DFT results

Ti3SiO8 in C2/m, -2% biaxial strain in the (001) plane
functional: GFN1-xTB (tight binding)
energy difference ΔE with respect to the unstrained lattice: 7.611 meV per atom
average in-plane normal stress (+ tensile, − compressive): -6.896 GPa

SiSn in Fmmm, -2.4% biaxial strain in the (010) plane
functional: rSCAN
energy difference ΔE with respect to the unstrained lattice: 13.10 meV per atom
average in-plane normal stress (+ tensile, − compressive): -2.957 GPa

In2GaAlO6 in Cm, +2% biaxial strain in the (001) plane
functional: SevenNet-l3i5+D3(BJ) (machine-learned potential)
energy difference ΔE with respect to the unstrained lattice: 6.676 meV per atom
average in-plane normal stress (+ tensile, − compressive): 4.303 GPa

BST50 (BaSrTi2O6) in Cm, no. 8, (001) biaxial strain, ε = -3%
functional: DFT-PBE
energy difference ΔE with respect to the unstrained lattice: 8.428 meV per atom
average in-plane normal stress (+ tensile, − compressive): -4.218 GPa

KAgBr2 in P-3m1, +1.5% biaxial strain in the (0001) plane
functional: PBE+D3(BJ)
energy difference ΔE with respect to the unstrained lattice: 1.639 meV per atom
average in-plane normal stress (+ tensile, − compressive): 0.605 GPa

ζ′-Au5Sn, +1.6% biaxial strain parallel to (10-10), zero out-of-plane strain
functional: DFT (r2SCAN)
remark: doubtful
energy difference ΔE with respect to the unstrained lattice: 7.568 meV per atom

Ni3CuAl4 in P4/mmm, no. 123, -1.5% uniaxial strain parallel to [001]
functional: EAM (force field)
energy difference ΔE with respect to the unstrained lattice: 0.063 meV per atom
uniaxial tensile stress (negative in compression): -0.179 GPa

B2NP in R3m, no. 160, (0001) biaxial strain, ε = -1.5%
functional: PET-OMAD-S (machine-learned potential)
energy difference ΔE with respect to the unstrained lattice: 5.850 meV per atom
average in-plane normal stress (+ tensile, − compressive): -7.304 GPa

BiSbSe3 in R3m, no. 160, +1% biaxial strain parallel to (0001), zero out-of-plane strain
functional: rVV10
energy difference ΔE with respect to the unstrained lattice: 1.853 meV per atom
average in-plane normal stress (+ tensile, − compressive): 1.034 GPa

high quartz (silica), uniaxial ε_[1-100] = +1.5%, ε_⊥ = 0
functional: BKS (force field)
energy difference ΔE with respect to the unstrained lattice: 2.301 meV per atom
uniaxial tensile stress (negative in compression): 3.579 GPa

tungsten disulfide (WS2), sheet, +3% in-plane biaxial strain
functional: DFT-PBEsol
energy difference ΔE with respect to the unstrained lattice: 27.62 meV per atom
mean normal membrane stress (tension positive): 4.972 N/m

HfZrTe2Se2, sheet, +1.6% in-plane biaxial strain
functional: DFT-PBE
remark: doubtful
energy difference ΔE with respect to the unstrained lattice: 4.360 meV per atom